SrCaO2 (I4_1/amd) (uniaxial strain ∥ [110]: +1.5%) was studied in DFT (r2SCAN), where its unit cell dimension a equals 5.028 Å, its c equals 9.897 Å, its theoretical density equals 4.240 g/cc, its average nearest-neighbour interatomic distance equals 2.411 Å, its shortest Sr–X distance (X in the first shell) equals 2.516 Å and its longest Sr bond length in the first coordination shell equals 2.573 Å.
Within PBEsol+SOC, CaRuO4 (I4_1/a) is found to have a largest on-site spin moment of 0.970 μB and a maximum magnitude of the site-projected orbital moment of 0.052 μB.
Within r2SCAN+SOC, Hf2Ir (I4/mcm) is found to have a heat of formation of -0.76 eV atom⁻¹.
CrSnGe (I4mm) was studied in optB88-vdW, where its volume equals 16.9 Å³ per atom.
Within DFT (r2SCAN), Sr3Sc2O6 (I4/mmm) is found to have a m_e* of 1.32 m_0.
Ge4SnSSe4 (R3m) (+2.25% uniaxial strain along [1-100]) was studied in DFT (PBEsol) (remark: without LO-TO splitting), where its highest-frequency Γ mode without LO–TO splitting equals 229 1/cm.
Within hybrid DFT (HSE06), Zr3In2Zn (P4/mmm) is found to have a calculated electronic band gap of 0.00 eV.
Within DFT (r2SCAN), Rb3InP2 (Ibam) (lattice parameters set to K3InP2 values) (remark: doubtful) is found to have a static ε_r of 10.2.
HfIr2B2 (I4/mmm) (lattice parameters set to HfCo2B2 values) was studied in DFT (PBEsol), where its calculated electronic band gap equals 0.00 eV.
SrAgBi (I41md) (at 1 GPa) was studied in MACE-MPA-0 (machine-learned potential), where its lowest optical phonon frequency at Γ (imaginary shown as negative) equals 31.75 1/cm.
Within SevenNet-l3i5 (machine-learned potential), ScTaB2 (Amm2) is found to have a shear modulus (VRH average) of 111.9 GPa, an isotropic Young's modulus in the Voigt–Reuss–Hill (VRH) scheme of 276.6 GPa, a VRH Poisson's ratio of 0.236, a polycrystalline longitudinal sound velocity of 6.229 km/s, a transverse elastic wave velocity in the polycrystal of 3.661 km/s and a Debye temperature Θ_D from the average sound velocity of 523.2 K.
Within DFT (r2SCAN), MgAg2GeS4 (P-42m) (remark: without LO-TO splitting) is found to have a highest-frequency Γ mode without LO–TO splitting of 362 1/cm.
InAlN2 (R3m) (+1.6% biaxial strain in the (10-10) plane, other dimensions held) was studied in PBEsol+D3, where its calculated direct band gap equals 0.739 eV. In experiments on Al0.5In0.5N (alloy, wurtzite, P63mc), the optical gap is 2.56 eV (film, sputtered on sapphire, degenerate n-type 10^20-10^21 cm-3, Burstein-Moss shifted).
InAl3As4 (I-42m) was studied in DFT (PBEsol), where its volume equals 24.1 Å³ per atom.
Mg2YRu2 (I4/mmm) was studied in r2SCAN+rVV10, where its total magnetic moment per atom equals 0.40 Bohr magnetons per atom.
Ba3SrCl8 (Pm-3m) was studied in DFT (PBEsol), where its m_e* equals 0.61 m_0.
stannite-type Cu2CdGeTe4 was studied in hybrid DFT (HSE06), where its calculated electronic band gap equals 0.75 eV.
Within DD-r2SCANH, Sc2In2AlN5 (R3m) (pressurized to 2 GPa) is found to have a calculated electronic band gap of 3.13 eV.
Within DFT (PBEsol), Mo2C (molybdenum hemicarbide) (P-3m1) (remark: without LO-TO splitting) is found to have a highest-frequency Γ mode without LO–TO splitting of 624 1/cm.
Within hybrid DFT (HSE06), Cs5H4F (C2/m) is found to have a calculated direct band gap of 3.634 eV.
Within hybrid DFT (HSE06), orthorhombic-I ZrO2 (Pbca) is found to have a calculated electronic band gap of 5.38 eV. Experimentally, ZrO2 (phase not stated) has a band gap of 5.8 eV (indirect).
AuCu4Ag (F-43m) was studied in DFT (r2SCAN), where its heat of formation equals 0.03 eV atom⁻¹.
WSn2S2Se4 (P3m1) was studied in DFT (PBEsol) (remark: doubtful: it includes the strain energy of another functional's geometry), where its heat of formation equals -0.25 eV atom⁻¹.
Within hybrid DFT (HSE06), CrS (chromous sulfide) (P6_3/mmc) (remark: not the ground state) is found to have a density of electronic states g(E) within roughly 0.2 eV on either side of the Fermi level of 0.262 states/eV per atom, a spin polarization near the Fermi level of 99.99 % and a largest on-site spin moment of 3.807 μB. When CrS (monoclinic, C2/c) is measured, the ordered moment is 3.4 μB (for Cr, neutron diffraction).